DFT results

Formula & Space group & System & Method & Calculated band-gap energy [eV] \\
\hline
trigonal K2ThBr6 & P-31m & uniaxially strained by +2% along [11-20], zero transverse strain & rVV10 & 3.78 \\